Crystal  Space group  Method  Width of hyperbolic range [eV]  Mean interband ε2 from 800 to 2500 nm
YSc<sub>2</sub>Ir<sub>3</sub>  P4/mmm  DFT (r2SCAN)  0.00  49
YRhIrGe<sub>2</sub>  P4/nmm  DFT (r2SCAN)  0.00  32
Sr<sub>2</sub>Au<sub>2</sub>Al<sub>3</sub>  C2/m  DFT (r2SCAN)  0.00  29
Mg<sub>6</sub>ZnGa<sub>2</sub>  C2/m  DFT (r2SCAN)  0.00  67
SrPt2InGe  P4/nmm  DFT (r2SCAN)  0.00  33
YPd<sub>3</sub>Zn<sub>2</sub>  P6<sub>3</sub>/mmc  DFT (r2SCAN)  0.00  40
Ta<sub>2</sub>VRh  P4/mmm  DFT (r2SCAN)  0.00  52
ordered Mg<sub>3</sub>Ga<sub>0.5</sub>Al<sub>0.5</sub>  Amm2  DFT (r2SCAN)  0.00  80